First-principles data

r²SCAN predicts that hexagonal Y3Mg3CuZn2 [P-62m] has a field gradient Vzz (Cu) of 0.46 ×10²¹ V/m², a field gradient's asymmetry (Cu) of 0.00, a quadrupole coupling size (Cu) of 2.44 MHz, a highest NQR line (Cu) of 1.22 MHz, a field gradient Vzz (Zn) of 0.82 ×10²¹ V/m² and a field gradient's asymmetry (Zn) of 0.00.
r²SCAN+rVV10 gives NaHgBr3 [P-1] a field gradient Vzz (Na) of 0.39 ×10²¹ V/m², a field gradient's asymmetry (Na) of 0.32, a quadrupole coupling size (Na) of 0.975 MHz and a highest NQR line (Na) of 0.496 MHz.
r²SCAN predicts that orthorhombic ScHfGa4 [Immm] has a field gradient Vzz (Sc) of -2.82 ×10²¹ V/m², a field gradient's asymmetry (Sc) of 0.45, a quadrupole coupling size (Sc) of 15.0 MHz, a highest NQR line (Sc) of 3.14 MHz, a field gradient Vzz (Hf) of -13.4 ×10²¹ V/m² and a field gradient's asymmetry (Hf) of 0.42.
r²SCAN gives K2Cu2TiS4 [P42/mcm] a field gradient Vzz (K) of -0.65 ×10²¹ V/m², a field gradient's asymmetry (K) of 0.81, a quadrupole coupling size (K) of 0.953 MHz, a highest NQR line (K) of 0.526 MHz, a field gradient Vzz (Cu) of 1.74 ×10²¹ V/m² and a field gradient's asymmetry (Cu) of 0.41.
r²SCAN predicts that AgZnPO4 [P21/c] has a field gradient Vzz (Ag) of -7.75 ×10²¹ V/m², a field gradient's asymmetry (Ag) of 0.56, a field gradient Vzz (Zn) of -0.81 ×10²¹ V/m², a field gradient's asymmetry (Zn) of 0.85, a quadrupole coupling size (Zn) of 2.40 MHz and a highest NQR line (Zn) of 0.651 MHz.
r²SCAN+rVV10 predicts that trigonal BaCd2Sb2 [P-3m1] has a field gradient Vzz (Ba) of 0.00 ×10²¹ V/m², a field gradient Vzz (Cd) of 1.48 ×10²¹ V/m², a field gradient's asymmetry (Cd) of 0.00, a field gradient Vzz (Sb) of -4.68 ×10²¹ V/m², a field gradient's asymmetry (Sb) of 0.00 and a quadrupole coupling size (Sb) of 61.5 MHz.
r²SCAN+rVV10 gives Cs2CdBr4 [P21/c] a field gradient Vzz (Cd) of -2.36 ×10²¹ V/m² and a field gradient's asymmetry (Cd) of 0.16.
r²SCAN+rVV10 predicts that CsK2AcCl6 [P21/c] has a field gradient Vzz (Cs) of -8.88 ×10²¹ V/m², a field gradient's asymmetry (Cs) of 0.04, a quadrupole coupling size (Cs) of 0.736 MHz, a highest NQR line (Cs) of 0.158 MHz, a field gradient Vzz (K) of -1.26 ×10²¹ V/m² and a field gradient's asymmetry (K) of 0.99.
r²SCAN+U+rVV10 gives MnAl2I2Br6 [C2/m] a field gradient Vzz (Mn) of 1.58 ×10²¹ V/m², a field gradient's asymmetry (Mn) of 0.67, a quadrupole coupling size (Mn) of 12.6 MHz, a highest NQR line (Mn) of 3.52 MHz, a field gradient Vzz (Al) of -1.25 ×10²¹ V/m² and a field gradient's asymmetry (Al) of 0.46.
r²SCAN+rVV10 predicts that monoclinic C6H6Cl2CuN4 [P2_1] has a field gradient Vzz (Cu) of -9.89 ×10²¹ V/m², a field gradient's asymmetry (Cu) of 0.08, a quadrupole coupling size (Cu) of 52.6 MHz and a highest NQR line (Cu) of 26.3 MHz.
r²SCAN+rVV10 gives monoclinic Sr2UNpS6 [P2_1/c] a field gradient Vzz (Sr) of -3.76 ×10²¹ V/m², a field gradient's asymmetry (Sr) of 0.52, a quadrupole coupling size (Sr) of 27.7 MHz and a highest NQR line (Sr) of 4.52 MHz.
r²SCAN predicts that orthorhombic Li2B2S5 [Cmcm] has a field gradient Vzz (Li) of 0.128 ×10²¹ V/m², a field gradient's asymmetry (Li) of 0.51, a quadrupole coupling size (Li) of 0.124 MHz, a highest NQR line (Li) of 0.065 MHz, a field gradient Vzz (B) of 2.35 ×10²¹ V/m² and a field gradient's asymmetry (B) of 0.22.
r²SCAN gives NbCuZn11 [C2/m] a field gradient Vzz (Nb) of -3.90 ×10²¹ V/m², a field gradient's asymmetry (Nb) of 0.55, a quadrupole coupling size (Nb) of 30.1 MHz, a highest NQR line (Nb) of 4.90 MHz, a field gradient Vzz (Cu) of -1.40 ×10²¹ V/m² and a field gradient's asymmetry (Cu) of 0.70.
r²SCAN gives trigonal KPaV2O8 [P-3m1] a field gradient Vzz (K) of -1.27 ×10²¹ V/m², a field gradient's asymmetry (K) of 0.00, a quadrupole coupling size (K) of 1.85 MHz, a highest NQR line (K) of 0.925 MHz, a field gradient Vzz (Pa) of -28.6 ×10²¹ V/m² and a field gradient's asymmetry (Pa) of 0.00.
r²SCAN predicts that tetragonal CuAu6Ge [I4/mmm] has a field gradient Vzz (Cu) of -1.92 ×10²¹ V/m², a field gradient's asymmetry (Cu) of 0.00, a quadrupole coupling size (Cu) of 10.2 MHz, a highest NQR line (Cu) of 5.12 MHz, a field gradient Vzz (Ge) of 1.00 ×10²¹ V/m² and a field gradient's asymmetry (Ge) of 0.00.
r²SCAN predicts that tetragonal Li2CePN [I4/mcm] has a field gradient Vzz (Li) of -0.199 ×10²¹ V/m², a field gradient's asymmetry (Li) of 0.14, a quadrupole coupling size (Li) of 0.193 MHz, a highest NQR line (Li) of 0.097 MHz, a field gradient Vzz (P) of -0.24 ×10²¹ V/m² and a field gradient's asymmetry (P) of 0.00.